Pb2Sn2TeSe3 (space group Cm) by rev-vdW-DF2 -> formation enthalpy -0.4 eV per atom
ScCu5Ga7 (space group C2, #5), neutral C_i, 26-atom cell, from the pure elements by vdW-DF2 (remark: doubtful: it includes the strain energy of another functional's geometry) -> ΔEf 3.2 eV
NaC4N3 (space group P-1, #2) by AM05 -> calculated largest energy gap near the Fermi level 3.582 eV, calculated energy of the lowest unoccupied state relative to the highest occupied state 3.582 eV
Ti2V4W3 (space group P-3m1) by MACE-MPA-0 (machine-learned potential) -> formation enthalpy 0.0 eV per atom
Nb2WSiGe5 (space group C2, #5) by PET-OMAD-S (machine-learned potential) -> polycrystalline shear modulus in the Voigt-Reuss-Hill approximation 109.4 GPa, modulus of elasticity (Hill average) 267.8 GPa, largest normal-mode wavenumber at the simulation cell's Brillouin-zone center 354.8 1/cm, E_mix (ref. Nb2WSi6 and Nb2WGe6, both C222) 7.978 meV per atom, Hill-averaged Poisson ratio 0.224, longitudinal wave velocity of the polycrystalline aggregate 5.782 km s⁻¹
Nb2Co2GaBi (space group I-42d, #122), neutral Nb_Ga, 24-atom cell, from the pure elements by r²SCAN+rVV10 -> ΔEf 3.1 eV
(10-10)-oriented Zr2CoGa3 surface (space group P6_3/mmc, #194), 4.5 Å film by DFT (r2SCAN) -> vacuum work function 3.7 eV
WAl3 (space group Pmm2, #25), neutral V_Al (site 3 of 3), 32-atom cell by OFR2 -> electronic density of states near the Fermi level (within about 0.4 eV) 0.366 states/eV per atom
(110)-oriented Pt8Ga surface (space group I4/mmm, #139), 11.7 Å film by DFT (r2SCAN) -> electronic density of states near the Fermi level (within about 0.2 eV) 0.988 states/eV per atom
2H-ScCuO2, Lu_Sc, 25% Lu by hybrid DFT (HSE06) -> calculated largest energy gap near the Fermi level 3.730 eV, calculated energy of the lowest unoccupied state relative to the highest occupied state 3.730 eV; vs experiment: undoped ScCuO2 (phase not stated): optical gap 3.3 eV
SrCaAg2, slab cut parallel to the (110) plane, about 11 Å thick, with Y for the outermost Ca by hybrid DFT (HSE06) -> vacuum work function 2.7 eV
(100)-oriented MoCo3 surface (space group Pmmn, #59), 4.0 Å film by DFT (r2SCAN) (remark: doubtful) -> electronic density of states near the Fermi level (within about 0.2 eV) 0.922 states/eV per atom, near-EF spin polarization -10.09 %, largest local magnetic moment (spin contribution) 1.432 Bohr magnetons
Hf8C3N2 (space group C2/m, #12), neutral V_Hf (next to 2 C and 1 N), 26-atom cell by hybrid DFT (HSE06) -> electronic density of states near the Fermi level (within about 0.4 eV) 0.273 states/eV per atom
TiNbGaC (space group P-3m1), neutral Ga vacancy, 32-atom cell by DFT (r2SCAN) -> electronic density of states near the Fermi level (within about 0.4 eV) 0.408 states/eV per atom
antifluorite Li6CoO4, N_O, 1 in 16 by DD-RSH-CAM -> calculated largest energy gap near the Fermi level 5.590 eV, calculated energy of the lowest unoccupied state relative to the highest occupied state 5.590 eV, net magnetic moment of the simulation cell (spin only) 13 Bohr magnetons, largest local magnetic moment (spin contribution) 3.142 Bohr magnetons
ScBN2 (space group C2/m), (001) surface, 4.9 Å film by DFT (r2SCAN) -> surface formation energy 0.6 J/m2
FeIr3 (space group Pm-3m, #221), Cu_Fe, 1 in 8 by DFT (r2SCAN) -> unit-cell edge length a 3.809 Å, avg. dopant–NN distance (12 neighbors) 2.702 Å, ΔV_atom/V_atom -0.187 %
KICl2 (space group C2/c, #15), neutral V_I, 32-atom cell by DFT (PBEsol) -> mean radial displacement of the defect's first coordination shell (positive outward) 0.165 Å, greatest distance moved by any host atom 0.493 Å
(110)-oriented Sc4ZrAg5 surface (space group P4/mmm, #123), 9.5 Å film by hybrid DFT (HSE06) -> vacuum work function 3.7 eV
monoclinic CaGe2O5, Se_O (site 1 of 3), 1 in 20 by DD-PBE0 -> calculated largest energy gap near the Fermi level 4.241 eV, calculated energy of the lowest unoccupied state relative to the highest occupied state 4.241 eV
(010)-oriented CaNiAl surface (space group Pbcm, #57), 15.0 Å film by DFT (r2SCAN) -> electronic density of states near the Fermi level (within about 0.2 eV) 0.524 states/eV per atom
CaYPt4In2 (space group P-6m2, #187) by DFT (r2SCAN) -> formation enthalpy -1.0 eV per atom
WCo8 (space group I4/mmm, #139) by HSEsol -> calculated bandgap 0.0 eV
(100)-oriented RbZnInAs2 surface (space group C2/m, #12), 20.2 Å film by optB88-vdW -> electron affinity χ 3.7 eV